Q: What does r2SCAN+U give for Na₃Fe(CO₃)(PO₄) [P2₁/m]?
A: The calculated density is 3.07 g cm⁻³ and the E_compound − E_competing phases is -16 meV/atom.
When it is measured, the density is 3.05 g/cm³ (bonshtedtite, X-ray cell).

Task: estimate the r2SCAN+rVV10 result for Mg₆SiO₈ [Fm3̄m].
Answer: calculated density 3.52 g cm⁻³, E_compound − E_competing phases 43 meV/atom and cohesion energy 5.60 eV/atom

Q: What does PBEsol give for ZrTaN [P4/nmm]?
A: The calculated density is 11.18 g cm⁻³, the E_compound − E_competing phases is 32 meV/atom and the Fermi-level density of states is 0.50 per eV per atom.

Q: What does r²SCAN give for YFe4Al8 [I4/mmm]?
A: The calculated density is 4.62 g cm⁻³, the E_compound − E_competing phases is -28 meV/atom, the cohesion energy is 4.34 eV/atom and the Fermi-level density of states is 0.48 per eV per atom.